According to DFT (r2SCAN), YNi2B2C (#139) has an axial strain ε_a (%) at a volume strain of 1% of 0.31 and a Δc/c_0 in percent at a ΔV/V_0 of 1% of 0.37.

At the DFT (r2SCAN) level, Ag2PdF6 (#136) shows an axial strain ε_a (%) at a volume strain of 1% of 0.50 and a Δc/c_0 in percent at a ΔV/V_0 of 1% of 0.00.

According to r²SCAN+rVV10, SbF5 (#15) has an axial strain ε_a (%) at a volume strain of 1% of 0.33, a per cent change in b-axis length for a unit-cell volume change of 1 per cent of 0.51 and a Δc/c_0 in percent at a ΔV/V_0 of 1% of 0.12.

At the DFT (r2SCAN) level, LaTaO4 (Cmc21) shows an axial strain ε_a (%) at a volume strain of 1% of 0.12, a per cent change in b-axis length for a unit-cell volume change of 1 per cent of 0.64 and a Δc/c_0 in percent at a ΔV/V_0 of 1% of 0.23.

At the DFT (r2SCAN) level, Ni3Sn4 (#12) shows an axial strain ε_a (%) at a volume strain of 1% of 0.35, a per cent change in b-axis length for a unit-cell volume change of 1 per cent of 0.32 and a Δc/c_0 in percent at a ΔV/V_0 of 1% of 0.29.

According to DFT (r2SCAN), Fe6GeSi (P4/mmm) has an axial strain ε_a (%) at a volume strain of 1% of 0.59 and a Δc/c_0 in percent at a ΔV/V_0 of 1% of -0.18.

At the DFT (r2SCAN) level, MoPt2-type VPt2 (Immm) shows an axial strain ε_a (%) at a volume strain of 1% of 0.34, a per cent change in b-axis length for a unit-cell volume change of 1 per cent of 0.32 and a Δc/c_0 in percent at a ΔV/V_0 of 1% of 0.34.

According to DFT (r2SCAN), Zr2Al4C5 (#166) has an axial strain ε_a (%) at a volume strain of 1% of 0.32 and a Δc/c_0 in percent at a ΔV/V_0 of 1% of 0.36.

At the DFT (r2SCAN) level, Ba3MgPtO6 (R-3c) shows an axial strain ε_a (%) at a volume strain of 1% of 0.34 and a Δc/c_0 in percent at a ΔV/V_0 of 1% of 0.32.

At the DFT (r2SCAN) level, Zr3Cu4Ge2 (#189) shows an axial strain ε_a (%) at a volume strain of 1% of 0.36 and a Δc/c_0 in percent at a ΔV/V_0 of 1% of 0.28.

According to DFT (r2SCAN), Ge2ON2 (#36) has an axial strain ε_a (%) at a volume strain of 1% of 0.32, a per cent change in b-axis length for a unit-cell volume change of 1 per cent of 0.42 and a Δc/c_0 in percent at a ΔV/V_0 of 1% of 0.27.

According to r²SCAN+rVV10, SrGe2F6 (#12) has an axial strain ε_a (%) at a volume strain of 1% of 0.40, a per cent change in b-axis length for a unit-cell volume change of 1 per cent of 0.15 and a Δc/c_0 in percent at a ΔV/V_0 of 1% of 0.49.

According to DFT (r2SCAN), SrCu2As2 (#139) (remark: In frozen waves, with the same functional and other k-points, the mode nearest to the one at 26i cm⁻¹ lies at 42i, so that frequency is doubtful) has an axial strain ε_a (%) at a volume strain of 1% of 0.21 and a Δc/c_0 in percent at a ΔV/V_0 of 1% of 0.58.

According to r²SCAN+rVV10, Y2CBr2 (#166) has an axial strain ε_a (%) at a volume strain of 1% of 0.15 and a Δc/c_0 in percent at a ΔV/V_0 of 1% of 0.69.

At the DFT (r2SCAN) level, LaZnTl (P63/mmc) shows an axial strain ε_a (%) at a volume strain of 1% of 0.21 and a Δc/c_0 in percent at a ΔV/V_0 of 1% of 0.58.

According to r²SCAN+rVV10, BiSiTe3 (P-31m) has an axial strain ε_a (%) at a volume strain of 1% of 0.16 and a Δc/c_0 in percent at a ΔV/V_0 of 1% of 0.68.